First-principles data

With PBEsol, we obtain for tetragonal TaSiC₂ [P4̄m2, #115] an energy of formation of 0.04 eV per atom.
Calculations on cubic CoCuAg₂ [Fm3̄m, #225] with PBEsol yield an energy of formation of 0.39 eV per atom.
Calculations on cubic La₃LuS₄ [Pm3̄m, #221] with PET-OMat-S (machine-learned potential) yield an energy of formation of -2.03 eV per atom.
Calculations on trigonal IrCuAl [P3m1, #156] with r2SCAN yield an energy of formation of -0.24 eV per atom.
With LDA, we obtain for L10 PtCd an energy of formation of -0.35 eV per atom.
Calculations on tetragonal LaIrSi₃ [I4mm, #107] with r2SCAN yield an energy of formation of -0.89 eV per atom.
With PBE, we obtain for orthorhombic Ti₂NbVN₄ [Cmmm, #65] (remark: doubtful: it includes the strain energy of another functional's geometry) an energy of formation of -1.36 eV per atom.
Calculations on ZrTa3C4 [Pmmm] with MS2 (remark: doubtful: it includes the strain energy of another functional's geometry) yield an energy of formation of -0.68 eV per atom.
Calculations on ZrSiC2 [R3m] with PBEsol yield an energy of formation of 0.03 eV per atom.
With r2SCAN, we obtain for hexagonal NbZrRuC [P6̄m2, #187] an energy of formation of -0.49 eV per atom.
Calculations on cubic ZrCd₂Al [Fm3̄m, #225] with PBEsol yield an energy of formation of 0.10 eV per atom.
With PET-OMat-S (machine-learned potential), we obtain for Pt2CuAl [P3m1] an energy of formation of -0.33 eV per atom.
Calculations on tetragonal LuRu₂Si₂ [I4/mmm, #139] with LAK yield an energy of formation of -0.90 eV per atom.
With PBEsol, we obtain for tetragonal TiRuAgAl [I4̄m2, #119] an energy of formation of -0.29 eV per atom.
With LDA, we obtain for trigonal TaAlN₂ [P3m1, #156] (remark: doubtful: it includes the strain energy of another functional's geometry) an energy of formation of -1.19 eV per atom.
Calculations on cubic RuRhAgCu [F4̄3m, #216] with r2SCAN (remark: doubtful) yield an energy of formation of 0.54 eV per atom.